1. CrFeI₄ in Cm, #8: rev-vdW-DF2 mean atomic volume 31 Å³ per atom